Calculated properties

(101) surface of α-cristobalite SiO₂ with a single-silanol density of 4.9 nm⁻², etch step (*O)3Si(CF3) + H2O(g) → (*O)3Si(OH) + CHF3(g) (H2O replacing CF3), 1.63 nm² surface cell by HSE06-D3(BJ)//r²SCAN+rVV10 with a ωB97M-V cluster correction (remark: r2SCAN+rVV10 missed its lab check on barriers; a higher saddle may lie on the way) => reaction barrier measured from the adsorbed initial state 1.67 eV, transition-state energy relative to the separated reactants 1.14 eV, reverse barrier from the adsorbed products 2.92 eV
hydroxylated m-HfO₂(1̄11), OH_t = 2.3 nm⁻² and OH_br = 2.3 nm⁻² (t = terminal, br = bridging), reaction O-HfBr3* + H2O → O-HfBr2(OH)* + HBr (co-reactant's ligand exchange; following O-H* + HfBr4 → O-HfBr3* + HBr; the grafted Hf is bonded to two O and one OH of the surface), 1.31 nm² surface cell by transition-state theory on r²SCAN+rVV10 (remark: this method missed its lab check on barriers; a higher saddle may lie on the way; a lower path may exist; other bonds change too; the barrier may be largely the molecule's release from another site; the products lie above the transition state) => log10 of the rate constant in s⁻¹ from the adsorbed state at 100 °C -8.6, log10 of the rate constant in s⁻¹ from the adsorbed state at 200 °C -4.0, log10 of the rate constant in s⁻¹ from the adsorbed state at 300 °C -1.0, log10 of the rate constant in s⁻¹ from the adsorbed state at 400 °C 1.2
reaction cyclo[C(CCH)CCHCHCH]* → cyclo[C(C)CCHCHCH]* + CH* on Ni/Si-terminated NiSi(111) by harmonic transition-state theory on RPBE//rev-vdW-DF2 (remark: the surface itself rearranges; a much lower path may exist) => log10 of the backward rate constant in site⁻¹ s⁻¹ at 300 °C and unit coverages 0.2
gas-phase dissociation IrCp(NMe3) → Ir(NMe3) + Cp by B2GP-PLYP-D3(BJ)//ωB97X-D3(BJ) (remark: not checked against measurements; spin-contaminated) => ΔE_diss(0 K) 3.64 eV
amorphous mixed oxide of indium, gallium and zinc in the atomic proportions 10:1:1, In atom (neighbours O at 2.15, 2.16, 2.17 and 2.17 Å; nearest metal In at 3.24 Å; 1.95 Å from the defect) with the most spin in its sphere at an O vacancy (charge +1; the missing O was bonded to 3 In; nearest metals In at 2.0 Å, In at 2.2 Å, In at 2.3 Å, In at 3.1 Å and In at 3.6 Å) by LAK on r²SCAN geometries (remark: a learned potential made the glass; it may ionize in a larger cell; this form is never the stable one in HSE06) => l = 0 component of the spin population in the atom's PAW augmentation sphere 0.086 electrons, n_p↑ − n_p↓ within the atomic PAW sphere 0.073 electrons, n_d↑ − n_d↓ in the atom's PAW sphere 0.006 electrons
clean (110) facet of Mo, reaction [C6H17N2Si]* + Mo(CO)6 → [C6H17N2Si]Mo(CO)5* + CO at a full inhibitor layer of bis(dimethylamino)dimethylsilane (bound by SiMe2(NMe2)2 → SiC6H17N2* + ½ H2; 2.0 per nm²), 1.54 nm² supercell by r²SCAN+rVV10 (remark: an unconfirmed saddle; other bonds change too) => interatomic distance between the reacting molybdenum and nitrogen atoms at the transition state 2.47 Å, interatomic distance between the reacting molybdenum and carbon atoms at the transition state 2.58 Å
Ru_3 cluster on a 1T-PtSe₂ monolayer, energetically preferred flat adsorption geometry by r²SCAN+rVV10 (remark: the flat form isn't level) => closest Ru···Ru contact within the cluster 2.32 Å, shortest distance to a surface Se atom 2.30 Å, cluster net charge from Bader analysis 0.72 e, sum of the Hirshfeld spin moments of the cluster atoms 4.4 μ_B, binding energy of the cluster to the surface, relative to the free cluster in the same frozen geometry (positive if bound) 5.25 eV
gaseous GeH3(SiH3)⁺, doublet, cation of: (silyl)germane by ωB97X-D3(BJ) => distance from central Ge to ligand H 1.521 Å, d(Ge–Si) 2.712 Å, H–Ge–H angle 118 deg, minimum H-Ge-Si angle 97 deg, largest hydrogen–germanium–silicon bond angle 98 deg
alpha-Al2O3 (space group R-3c), interstitial C, net spin 1 μB at charge +1 and 0 μB at charge 0, in a metastable form at charge +1 by DD-r²SCAN (remark: one charge is never the lowest (negative U); a lower electronic state was found) => configuration coordinate displacement ΔQ for the +1/0 transition 1.34 amu^½ Å, maximum atomic displacement between charge states +1 and 0 0.10 Å
reaction Ru(cyclo[CCHCHCHCH])* → Ru* + cyclo[CCHCHCHCH]* on Ru/Si-terminated CsCl-type RuSi(110) by optB88-vdW//rev-vdW-DF2 (remark: the same calculation in rev-vdW-DF2 missed its lab check; no saddle, and the path may rise further) => energy barrier of the proposed pathway from the adsorbed reactant 1.60 eV
Co(0001), with a full layer of H in fcc hollows versus amorphous SiO2 with 4.1 OH per nm², initial uptake of HfCl4 after the inhibitor (dimethylamino)trimethylsilane (100 Pa; a layer with a one-molecule gap in each cell wherever it stays), precursor pressure at the surface 10 Pa by transition-state theory on rev-vdW-DF2//r²SCAN+rVV10 (no better than guessing on published processes) (remark: this method missed its lab check on sticking probabilities; first steps on ideal surfaces, not a film's selectivity; one patch of a glass that a learned potential made; the limits are for a further step that takes 1 s or no time; the slab has a lower form; this approach missed its lab check on selectivity; uptake on H-covered Co may be too high; uptake on SiO2 may be too high) => lower limit of log10 of the uptake rate on H-covered Co over that on SiO2 (150 °C) -20.5, lower limit of log10 of the uptake rate on H-covered Co over that on SiO2 (250 °C) -18.9, upper limit of log10 of the uptake rate on H-covered Co over that on SiO2 (150 °C) -8.4, upper limit of log10 of the uptake rate on H-covered Co over that on SiO2 (250 °C) -6.9
InGaZnO₄ (amorphous, low density, 4.75 g/cm³), hydroxyl's O at interstitial H (charge +1) by LAK on r²SCAN geometries (remark: such values missed their lab check; a learned potential made the glass; some sites aren't minima in HSE06; some sites include a lasting rearrangement of the glass) => mean magnitude of the ¹⁷O quadrupolar coupling constant C_Q over 32 sites 6.01 MHz, smallest absolute ¹⁷O NQCC (C_Q) of 32 oxygen sites 3.58 MHz, largest absolute ¹⁷O NQCC (C_Q) of 32 oxygen sites 7.49 MHz, ¹⁷O C_Q magnitude std. dev. (1σ, 32 sites) 1.01 MHz, mean magnitude of the ¹⁷O quadrupolar coupling constant C_Q over the 4 sites coordinated by 1 Ga and 1 Zn 6.48 MHz, size of the quadrupole coupling C_Q of ¹⁷O (mean over the 4 sites where it's bonded to 2 In) 6.79 MHz